Calculated properties

When In_ad on free-standing ML GaS is calculated with r²SCAN+rVV10, the most stable charge state for EF at midgap is 1 e.
We ran r2SCAN meta-GGA on an O atom (bonded to 2 In and 2 Zn; 3.09 Å from the defect) at interstitial H (charge -1; as H on metal; nearest metals Zn at 1.6 Å, Zn at 1.7 Å, In at 2.9 Å, In at 2.9 Å and Zn at 3.0 Å) in amorphous phase of In-Ga-Zn-O with 1:1:4 cation stoichiometry (remark: not checked against measurements; a learned potential made the glass; usually not the lowest form at this charge; without the cell's charged background, about 0.2 eV higher per unit of positive charge; with the core hole its sign may differ) and found that its O 1s binding energy shift in the initial-state approximation, relative to the O mean in the pristine film is 0.11 eV and its O 1s BE shift (initial state only, same atom, defective minus pristine) is 0.12 eV.
We ran DD-r²SCAN on antisite N on the B sublattice (N_B) in boron nitride (F-43m) (total magnetic moment 0 μB for q = +2 and 1 μB for q = +1) and found that its (2+/+) level relative to the valence band maximum is 1.73 eV and its (2+/+) level's depth below the conduction band minimum is 4.95 eV.
When a complex of Al at the Y position and an O interstitial (Al_Y–O_i) in cubic yttrium oxide (charge +2, C1 symmetry, local vibrational mode: the 2nd highest of 3) is calculated with r2SCAN meta-GGA, the angle between ⟨110⟩ and the displacement of the defect O atom is 4 degrees.
When a surface O atom (bonded to Zn, and to Ta of the adsorbate; 0.6 Å above the adsorbate-free surface's top heavy atom) beside the adsorbed product of the step O-H* + Ta(NMe2)5 → O-Ta(NMe2)4* + HNMe2 on hydroxyl-covered wurtzite-type ZnO(0001) bearing 5.6 bridge-bonded OH groups per square nanometer (adsorbate coverage of 0.92 per nm²) is calculated with r²SCAN ΔSCF on r²SCAN+rVV10 geometries (remark: its lab check passed, but had no case like this; the slab has an unscreened polarization field; the slab's own field lowers the top's lines by roughly 0.2 eV against the substrate's; the product may have lower forms), the O 1s binding energy (referenced to the vacuum level of the adsorbate-free surface, calibrated to one measured line) is 532.27 eV, the O 1s core-level shift with respect to the substrate line is -1.01 eV and the O 1s BE shift from the substrate line (initial-state part only) is -0.91 eV.
We ran PBEsol on r²SCAN geometries on Re at the vanadium position (Re_V) in divanadium nitride (P-31m) (rich limits from the elemental reference phases or the onset of spontaneous vacancy formation, neglecting secondary compound phases) (remark: not checked against measurements) and found that its dissolution energy of Re from bulk Re (V-rich) is 1.71 eV and its dissolution energy of Re from bulk Re (N-rich) is 0.03 eV.
We ran r²SCAN on HSE06 geometries on a complex of Ca at the Hf position and a Cu interstitial defect (Ca_Hf–Cu_i) in monoclinic hafnium oxide (charge 0, spin 1/2, about C1 symmetry, nucleus: O with 1 Cu at 1.94 Å and 3 Hf at 2.15 to 2.21 Å, 1.94 Å from the atom with the most spin) and found that its ¹⁷O CQ is -3.31 MHz and its integrated spin magnetization in the atom's Voronoi volume is 0.099 electrons.
When antisite N on the Ga sublattice (N_Ga) in alpha-gallium nitride (charge +3, Cs symmetry, local vibrational mode: the 2nd highest of 6) is calculated with PBEsol at r²SCAN's lattice, the ν_harm is 923 cm-1.
When a single Cl atom on free-standing single-layer 1H-WS2 with a monovacancy in the upper S plane is calculated with transition-state theory on rev-vdW-DF2 on r²SCAN+rVV10 geometries (remark: not checked against measurements; bonds of the sheet break open; the atom probably desorbs more easily than it passes; rough, by a factor of ten or more; no tunnelling), the log₁₀ of the TST rate in s⁻¹ for crossing the sheet, starting where a guest arriving from above lands, 25 °C is -112.7 and the log₁₀ of the TST rate in s⁻¹ for crossing the sheet, starting where a guest arriving from above lands, 400 °C is -42.8.
We ran HISS on N on O's site near the interface of amorphous SiO2 on amorphous InGaZnO4 (6.5 Å into the amorphous InGaZnO4 from interface 1, at a site bonded to 1 Ga + 1 In + 1 Zn) (remark: one site in one model; includes a wider rearrangement of the stack; a lower state of another sort isn't counted; not converged with the cell's size; an unsure charge correction; the same calculation in HSE06 missed its lab check) and found that its defect level (+5/+4) above EV of a-InGaZnO4 is 1.77 eV.
When an O atom (bonded to 2 Ga and 1 Zn; 3.53 Å from the defect) at interstitial H (charge -1; as a hydroxyl; nearest metals Ga at 2.4 Å, Ga at 2.5 Å, Ga at 2.9 Å, Ga at 3.0 Å and Ga at 3.2 Å) in amorphous Ga-Zn-O with Ga:Zn = 5:1 is calculated with HSE06 on r²SCAN geometries (remark: such values missed their lab check; a learned potential made the glass; metals trap two of the electrons; includes a lasting rearrangement of the glass; the sign means little, as η is near 1), the ¹⁷O quadrupolar coupling constant C_Q is -5.32 MHz.
We ran r²SCAN+rVV10 on the etch step (*Si)3SiH + OH(g) → (*Si)3Si• + H2O(g) (OH• taking H) on (111) surface of silicon with every outermost atom terminated by a single hydrogen atom (cell area 1.15 nm²) (remark: its k-points omit Γ, so the gap may be too wide) and found that its vacuum-aligned HOMO level of the starting slab is -5.05 eV, its slab LUMO energy vs. vacuum before the reaction step is -3.62 eV, its highest occupied energy level of the slab relative to vacuum after the reaction step and removal of any gaseous product is -5.06 eV and its lowest unoccupied energy level of the slab relative to vacuum after the reaction step and removal of any gaseous product is -3.96 eV.
When Tc at the Ti position (Tc_Ti) in rutile titanium dioxide (P42/mnm) (charge -1, spin 1, about D2h symmetry, nucleus: O with 3 Ti at 1.93 to 1.99 Å, 5.39 Å from the atom with the most spin, mean of 4 alike) is calculated with r²SCAN on HSE06 geometries (remark: in a test radical the isotropic part was over 25% off the all-electron value), the isotropic ¹⁷O HFCC is -0.29 MHz and the A_dip(¹⁷O) (A∥ = A_iso + 2A_dip) is -0.19 MHz.
We ran r²SCAN molecular dynamics on the recoil ejection of S from the surface of pristine Ru(0001) after an uptake of 1.3 S atoms nm⁻² (PKA: outermost S with 3 S–Ru bonds to the surface, E_PKA = 6.482 eV, direction: outward normal, cell: 0.76 nm², temperature: 0 K, one trajectory) and found that its peak restoring force on S is 4.08 eV/Å, its height gained by the sulfur atom at the force maximum is 0.79 angstrom, its polar angle of the outgoing velocity as the S comes free is 3 degrees, its kinetic energy of the outgoing sulfur atom transverse to the surface normal as it comes free is 0.00 eV, its kinetic energy Ek of the slab as the sulfur atom comes free of the surface is 0.17 eV and its Δr_max of the slab atoms as the ejected S comes clear is 0.22 angstrom.
When N on O's site next to N on O's site in monoclinic ZrO2 (P21/c) (charge +3, spin 1/2, on the O site with 3 Zr at a mean 2.09 Å and the O site with 3 Zr at a mean 2.09 Å, about C1 symmetry) is calculated with PBEsol on HSE06 geometries, the total spin-up minus spin-down population of the N atoms is 0.71 electrons, the total spin-up minus spin-down population of the O atoms is 0.14 electrons and the total spin-up minus spin-down population of the Zr atoms is 0.14 electrons.
We ran rev-vdW-DF2 on B* on Rh(100) (lowest-energy site at a coverage of 1.7 B/nm²) and found that its B height above the topmost atoms of the clean surface is 0.45 angstrom, its B–Rh nearest-neighbour distance is 2.04 angstrom and its Bader charge on B is 0.21 e.
We ran TASK on interstitial oxygen near the Al2O3/Ge(001) heterointerface (0.1 Å into the amorphous Al2O3 from interface 2, the lower (001) face of Ge against Al2O3, bonded to 1 Al + 2 Ge at charge 0, bonded to 2 Ge at charge -2) (remark: one site in one model; a metastable level in HSE06; includes a wider rearrangement of the stack; its rebonding leaves an atom further out short of a bond; the defect moves or rebonds away from this site; not converged with the cell's size; the same calculation in HSE06 missed its lab check) and found that its (-1/-2) charge transition level above the Ge VBM is 0.42 eV.
When barium titanate (P4mm) (tetragonal perovskite, sheared along [100] on the (011) plane, otherwise stress-free) is calculated with RPBE (remark: not checked against measurements; in r2SCAN the structure is unstable, or nearly so, even before it's strained; the structure may change to another form before the highest stress; earlier instabilities weren't tested; the crystal gives way abruptly), the engineering shear strain at peak shear stress is 11.4 %.
We ran r2SCAN meta-GGA on an In atom (bonded to 5 O; to 6 O without the defect; 2.28 Å from the defect) at an O vacancy (charge 0; the missing O was bonded to 4 In; nearest metals In at 1.9 Å, In at 1.9 Å, In at 2.3 Å, In at 2.4 Å and In at 3.8 Å) in amorphous In-Zn oxide (In:Zn = 5:1) (remark: such values missed their lab check, which had only other elements; a learned potential made the glass; it may ionize in a larger cell) and found that its ¹¹⁵In quadrupolar coupling constant C_Q is 272 MHz and its asymmetry parameter η of the electric field gradient tensor is 0.41.
When Mg at the Al position (Mg_Al) in theta-alumina (charge +1, spin 1, on the Al site with 6 O at a mean 1.93 Å, about Cs symmetry, nucleus: Al with 6 O at 1.87 to 1.97 Å, 1.97 Å from the atom with the most spin, mean of 2 alike) is calculated with HSE06 hybrid DFT (remark: the isotropic part lacks core polarization), the principal ²⁷Al hyperfine coupling of smallest magnitude is -6.53 MHz, the intermediate-magnitude principal value of the ²⁷Al hyperfine tensor is -8.21 MHz and the largest-magnitude principal value of the ²⁷Al hyperfine tensor is -8.27 MHz.
We ran r²SCAN ΔSCF on r²SCAN+rVV10 geometries on a Hf atom (bonded to 4 N, and to 2 Ir of the surface) of intact adsorbed Hf(NEtMe)4 on clean Ir(111) (adsorbate coverage of 0.63 per nm²) (remark: its lab check passed, but had no case like this; its calibration, in a metal, may not carry over; less sure for a transition metal in a compound) and found that its Hf 4f7/2 binding energy (referenced to the Fermi level, calibrated to one measured line) is 15.21 eV.
We ran rev-vdW-DF2 on SiH3CH3* on Co/Si-terminated CoSi(100) bearing 1.3 pre-adsorbed N,N′-diisopropylacetamidinate (iPr-amd) ligands per nm² (1.56 nm² cell, iPr-amd: N,N'-diisopropylacetamidinate) (remark: it may split as it lands) and found that its adsorbate net charge from Bader charge analysis is -0.19 e, its adsorbate-induced work function change is -0.07 eV and its highest harmonic wavenumber of the adsorbate is 3016 cm-1.
We ran r2SCAN meta-GGA on an O atom (bonded to 3 In and 1 Ga; 2.68 Å from the defect) at interstitial H (charge -1; as H on metal; nearest metals Ga at 1.5 Å, In at 2.2 Å, Ga at 2.7 Å, Ga at 3.1 Å and Ga at 3.2 Å) in amorphous In-Ga-O with In:Ga = 1:5 (remark: not checked against measurements; a learned potential made the glass; usually not the lowest form at this charge; without the cell's charged background, about 0.2 eV higher per unit of positive charge; with the core hole its sign may differ) and found that its O 1s binding energy shift in the initial-state approximation, relative to the O mean in the pristine film is 0.11 eV and its O 1s BE shift (initial state only, same atom, defective minus pristine) is 0.00 eV.
We ran r2SCAN meta-GGA on a complex of a H interstitial defect and a H interstitial defect (H_i–H_i) in α-tin monoxide (charge +2, C1 symmetry, local vibrational mode: the 6th highest of 6, a bend or wag of H across its bond to O) (remark: the structure may be metastable in r2SCAN) and found that its change in harmonic vibrational frequency on ¹⁸O labelling of one ¹⁶O lying 0.98 Å from the H of the defect is -0.9 cm-1.
We ran HISS on O substituting for C close to the interface of SiO2 with the polar 4H-SiC surfaces (3.6 Å into the 4H-SiC from interface 2, the C face, (000-1), of 4H-SiC against SiO2, at a site bonded to 4 Si, Fermi level at the VBM of 4H-SiC, against O2 molecules and graphite) (remark: one site in one model; not checked against measurements) and found that its formation energy (q = +2) is -4.72 eV, its formation energy (q = +1) is -2.79 eV, its formation energy (q = 0) is -1.17 eV and its formation energy (q = -1) is 2.77 eV.
We ran r2SCAN meta-GGA on the C–vacancy complex in tungsten (Pm-3n) (energetically most favorable W site) (remark: not checked against measurements) and found that its log₁₀ cv for 50% C trapping at 100 °C (cv in vacancies per host atom) is -24.6, its log₁₀ cv for 50% C trapping at 400 °C (cv in vacancies per host atom) is -13.6 and its log₁₀ cv for 50% C trapping at 800 °C (cv in vacancies per host atom) is -8.5.
When the ligand transfer F* + Al(NMe2)3 → NMe2* + AlF(NMe2)2, which hands NMe2 to the added Al atom (originally bonded to 5 F) on α-AlF3(01-12) with an added AlF3 monomer (1.92 nm² supercell) is calculated with rev-vdW-DF2//r²SCAN+rVV10 (remark: not checked against measurements), the relative energy of the most stable bound configuration found, referenced to the separated reactants is -2.65 eV.
When the reaction O-H* + O-Nb(NtBu)(NEt2)2* → (O)2Nb(NtBu)(NEt2)* + HNEt2 (later ligand exchange; following O-H* + Nb(NtBu)(NEt2)3 → O-Nb(NtBu)(NEt2)2* + HNEt2; the grafted Nb is bonded to one O of the surface) on OH-terminated amorphous SiO2 (4.1 OH nm⁻²) (cell area 1.45 nm²) is calculated with r²SCAN+rVV10 (remark: not checked against measurements; may be largely strain; one patch of a glass that a learned potential made), the energy of reaction including desorption of the gaseous product is 0.22 eV, the reaction energy to the adsorbed products, before desorption is -0.37 eV and the gaseous product desorption energy is 0.59 eV.
We ran RPBE ΔSCF on r²SCAN+rVV10 geometries on an O atom (in CO; bonded to C) of the adsorbed product of the step CoCp(CO)2 → Co(C5H5)(CO)* + CO* on clean Pt(111) (adsorbate coverage of 0.94 per nm²) (remark: not checked against measurements; not fully relaxed in its magnetic state; the product may have lower forms) and found that its ΔEB(O 1s) + Φ(adsorbate-free surface), relative to gaseous (C5H5)Co(CO)2, O bonded to C is -2.31 eV.
When an (010)-oriented 180° domain boundary in polar orthorhombic Hf0.889Y0.056Nb0.056O2, space group Pca2_1 (tetragonal distortion pattern preserved across the wall, polar layers aligned, single random configuration of 216 sites) is calculated with r²SCAN on r²SCAN+rVV10 geometries (remark: not checked against measurements; a lower form on the path isn't counted), the EDW is 313 mJ/m².
We ran r²SCAN+rVV10 on polar o-phase HfO2 (Pca21, No. 29) with anion-site fractions of 3.12% N and 3.12% F (no applied stress, Hf32O60N2F2 supercell, polarization reversed uniformly by way of the tetragonal phase) (remark: the tetragonal structure is distorted) and found that its mean anion travel with respect to the cation sublattice is 0.562 angstrom and its effective anion charge averaged over the switching path is -1.88 e.
We ran ωB97X-D3(BJ) on gaseous WCl5(NMe3) (name: pentachloro(trimethylamine)tungsten) and found that its shortest W–Cl bond length (central atom to ligand) is 2.260 angstrom, its longest W–Cl distance from the central atom to a ligand is 2.320 angstrom, its W–N interatomic distance is 2.390 angstrom, its smallest ∠(Cl–W–Cl) is 88 degrees, its maximum Cl–W–Cl valence angle is 178 degrees and its smallest ∠(Cl–W–N) is 84 degrees.